Computed values

Ta3BeB5 [P-62m], (30-32) surface by r²SCAN => workfunction 4.38 eV
nickel silicide (Ni25Si9) [P-3, no. 147], (10-10)-oriented surface, NM calculation by r²SCAN => workfunction 4.94 eV